First-principles data

r2SCAN+rVV10 run on single W adatom on Ru(0001) with Ir in a quarter of its top layer (remark: not checked against measurements; the added element's arrangement is assumed) finished: hopping diffusion barrier in the easiest direction = 0.742 eV